DFT results

DFT-PBEsol gives the band of the C-C stretch of CH bonded to two C and Ir (mixed with the scissor of CH2 bonded to two C; bend of CH bonded to two C and Ir; one mode per cell) at the reacting site after the step O-H* + Ir(MeCp)(chd) → O-Ir(chd)* + MeCpH (chd = 1,3-cyclohexadiene) on OH-terminated α-cristobalite SiO<sub>2</sub>(101) with 4.9 single Si-OH groups per nm² (A<sub>cell</sub> = 1.6 nm²) (remark: such values missed their lab check in r2SCAN+rVV10; the product may have lower forms) a harmonic vibrational frequency of 1405 cm-1. DFT-PBEsol gives the band of the Hf-F stretch of F bonded to two Hf (mixed with the antisymmetric Hf-F stretch of F bonded to three Hf; the higher in wavenumber of 2 such; 9 modes per cell) on fluorinated monoclinic HfO2(-111), with 18.3 F per nm² (A<sub>cell</sub> = 1.3 nm²) (remark: such values missed their lab check in r2SCAN+rVV10) a mean harmonic wavenumber weighted by IR intensity of 532 cm-1. r²SCAN+rVV10 gives a gain peak (mostly the antisymmetric deformation of CH3 bonded to N) in the infrared difference spectrum (after less before, reacting groups only, field normal to the surface, 20 cm-1 line width) of the step Ti(NMe2)4 → Ti(NMe2)3* + NMe2* on bare Ru(0001) (1.0 nm² cell) (remark: such values missed their lab check in r2SCAN+rVV10; the product may have lower forms) a harmonic vibrational frequency of 1486 cm-1. DFT-PBEsol predicts that the band of the bend of SiH bonded to three Si (4 modes per cell) at the reacting site after the step SiH2Cl2(g) → SiH2Cl* + Cl* (at two bonded surface atoms (bare Si and bare Ge)) on otherwise H-passivated (110) surface of Si (A<sub>cell</sub> = 1.3 nm²) (remark: the product may have lower forms) has a mean harmonic wavenumber weighted by IR intensity of 587 cm-1.